First-principles data

G₀W₀@r2SCAN run on Rb₄Au₃Br in P4/mmm, no. 123 finished: calculated minimum direct gap minus fundamental gap from G0W0, excluding exciton binding = 1.34 eV